| compound | case | method | remark | result |
|---|---|---|---|---|
| a-HfO$_{2}$ with a surface OH coverage of 6.7 per nm² | reaction C6H6N* + H2O → aniline + OH* at a full inhibitor layer of aniline (bound by aniline + OH* → C6H6N* + H2O; 4.2 per nm²), 1.19 nm² supercell | ωB97M-V//r²SCAN+rVV10 | r2SCAN+rVV10 missed its lab check on layers' densities and losses; one patch of a glass that a learned potential made | E(adsorbed products) − E(separated reactants) -0.58 eV; energy of the separated products relative to the separated reactants -0.04 eV; E$_{des}$ of the gaseous product 0.55 eV |
| clean Ru(0001) surface | reaction Hf(NMe2)4 → C8H23HfN4* + H* (by C-H scission; Hf(NMe2)4 = tetrakis(dimethylamido)hafnium) at a full inhibitor layer of butyltrihydroxysilane (bound by Si(nBu)(OH)3 → SiC4H11O3* + ½ H2; 5.1 per nm²), less one molecule per cell,, 1.57 nm² supercell | rev-vdW-DF2//r²SCAN+rVV10 | not checked against measurements; from a constrained structure, not a true saddle; the reference layer relaxed to a lower form | transition-state energy referenced to the reactants at infinite separation 2.32 eV; energy barrier with respect to the adsorbed state 2.85 eV; increase in TS energy caused by the inhibitor, relative to the uninhibited surface, each at its best site 5.16 eV |
| α-cristobalite SiO2(101) with 4.9 single silanols per nm² | reaction Ru(tmm)(CO)3 → Ru(tmm)(CO)2* + CO (Ru(tmm)(CO)3 = tricarbonyl(trimethylenemethane)ruthenium) at a full inhibitor layer of (dimethylamino)trimethylsilane (bound by SiMe3(NMe2) + H* → SiC3H9* + C2H7N; 2.5 per nm²), less one molecule per cell,, 1.63 nm² cell | r²SCAN+rVV10 | - | transition-state Ru–O distance (reacting atoms) 2.61 Å; transition-state Ru–C distance (reacting atoms) 2.84 Å |
| bare TiN(100) surface | Mo(CO)6 adsorbed on a full inhibitor layer of 1,3-dimethylimidazol-2-ylidene (bound by IMe → C5H7N2* + ½ H2; 3.4 per nm²), 1.78 nm² supercell | transition-state theory on rev-vdW-DF2//r²SCAN+rVV10 | not checked against measurements; its electronic state is in doubt; the adsorbed precursor is ionized, so this holds only at about one per cell; with estimated vibrations | Arrhenius activation energy of molecular desorption at 250 °C 0.61 eV; log10 of the molecular desorption rate constant in s⁻¹ at 150 °C 9.2; log10 of the molecular desorption rate constant in s⁻¹ at 250 °C 10.6; log10 of the molecular desorption rate constant in s⁻¹ at 350 °C 11.5 |
| Cu2O(100) with 5.6 bridging OH per nm² (a model of copper's native oxide), carrying the product of O-H* + Mo(NMe2)4 → O-Mo(NMe2)3* + HNMe2 | reaction Mo(NMe2)3* + H2 → MoH(NMe2)2* + HNMe2, 1.43 nm² periodic slab, gas held at 10 Pa | transition-state theory on rev-vdW-DF2//r²SCAN+rVV10 | not checked against measurements; its electronic state is in doubt | Arrhenius activation energy E$_{a}$ with the adsorbed state as initial state, T = 250 °C 1.01 eV; log10 of the surface reaction rate constant relative to the adsorbed state, k in s⁻¹, T = 250 °C 0.3; log10 of the rate constant of the reverse reaction in s⁻¹ at 250 °C 5.7; log10 γ (γ = reaction probability per collision) at 250 °C -13.4 |
| clean Mo(110) surface | reaction HfCp2Me2 → HfC6H8* + C5H5* + CH3* (in which further bonds part too; HfCp2Me2 = bis(cyclopentadienyl)dimethylhafnium), 1.12 nm² supercell | optB88-vdW//r²SCAN+rVV10 | r2SCAN+rVV10 missed its lab check on barriers; a higher saddle may lie on the way; other bonds change too; the adsorbed molecule has a nearly broken bond; the saddle covers only part of the step | energy barrier with respect to the adsorbed state 0.17 eV |
| wurtzite CoO(0001) with 5.7 bridging OH per nm² (a model of cobalt's native oxide) | reaction O-H* + Hf(NO3)4 → O-Hf(NO3)3* + HNO3, 1.40 nm² cell | optB88-vdW//r²SCAN+rVV10 | r2SCAN+rVV10 missed its lab check on barriers; a lower path may exist; includes a rearrangement of the surface; the adsorbed molecule has a nearly broken bond; this method nearly closes the oxide's gap | energy barrier with respect to the adsorbed state 1.21 eV |
| (0001) facet of hexagonal La$_{2}$O$_{3}$ bearing 10.0 hydroxyl (OH) groups per square nanometer | reaction HfCl4 → HfCl3* + Cl* at a full inhibitor layer of butanethiol (bound by BuSH + OH* → C4H9S* + H2O; 5.8 per nm²), less one molecule per cell,, 1.20 nm² periodic slab, gas held at 10 Pa | transition-state theory on r²SCAN+rVV10 | not checked against measurements; from a constrained structure, not a true saddle; other bonds change too; the inhibitors move aside, over an unknown barrier; the slab has a lower form; the surface has many forms, and lower ones may exist; the top may be a constrained point on the way into the layer; with estimated vibrations | log10(ν / s⁻¹) of the reaction out of the adsorbed state at 250 °C 10.0; log10 of the surface reaction rate constant relative to the adsorbed state, k in s⁻¹, T = 250 °C 6.7 |